Calculated properties

With DFT-r2SCAN, we obtain for a (101)-oriented surface of titanium iron antimonide (TiFeSb) (space group Pnma, no. 62) a work function φ of 3.97 eV. With DFT-r2SCAN, we obtain for a (131)-oriented surface of magnesium hafnium nitride (MgHf5N6) (space group C2/m, no. 12) a work function φ of 1.94 eV. With DFT-r2SCAN, we obtain for a (101)-oriented surface of zirconium monosulfide (ZrS) (space group C2/m, no. 12) a work function φ of 3.60 eV. Calculations on a (0001)-oriented surface of titanium monoboride (TiB) (space group P6_3/mmc, no. 194) with DFT-r2SCAN yield a work function φ of 4.87 eV. Calculations on the (10-13) surface of VRu2Os3 (space group P-62m) with DFT-r2SCAN yield a work function φ of 4.52 eV. With DFT-r2SCAN, we obtain for the (110) surface of Mn3B (space group P42/n) a work function φ of 3.86 eV. Calculations on a (010)-oriented surface of thorium monosilicide (ThSi) (space group Cmcm, no. 63) with r2SCAN+rVV10 yield a work function φ of 2.84 eV. With DFT (LDA), we obtain for a (213)-oriented surface of intermetallic V2Re (space group I4/mmm, no. 139) a work function φ of 4.37 eV. Calculations on a (01-14)-oriented surface of Hf6(CN2)C2N3 (space group P-3m1, no. 164) with DFT-r2SCAN yield a work function φ of 2.41 eV. With DFT-r2SCAN, we obtain for a (041)-oriented surface of chromium boride (Cr3B2) (space group Cmmm, no. 65) a work function φ of 4.94 eV. With DFT-r2SCAN, we obtain for a (112)-oriented surface of iron nickel silicide (FeNiSi4) (space group P4/mmm, no. 123) (no spin) a work function φ of 4.84 eV. With DFT-r2SCAN, we obtain for the (001) surface of La3Ru4Ge4 (space group I4/mmm) a work function φ of 2.03 eV.